According to PBE+D3, a gold atom occupying a copper lattice site in AgCuAl2 [R3m, No. 160] (Au doping level: 25%) has a DOS within ~0.4 eV of E_F of 0.318 states/eV per atom. At the r²SCAN level, B20 PtAl shows a DOS within ~0.4 eV of E_F of 0.227 states/eV per atom.